Formula & Symmetry & Case & Theory & Remark & Result \\
\hline
As6 Cu6 Hf2 Ti1 & P-31m, no. 162 & - & HSE06 hybrid DFT & doubtful: it includes the strain energy of another functional's geometry & E_form -0.51 eV/atom \\
thiourea (CH4N2S) & Pnma, no. 62 & at 3 GPa & r2SCAN+D3(BJ) & - & lowest Γ-point phonon frequency excluding acoustic modes (imaginary reported as negative) 25.65 1/cm \\
Bi1 Ga1 In6 & P4/mmm, no. 123 & - & r2SCAN meta-GGA & - & density of electronic states g(E) within roughly 0.2 eV on either side of the Fermi level 0.444 states/eV per atom \\
CoN2 & Pnnm & - & HSE12 & - & max. atomic spin moment ms 0.315 μB \\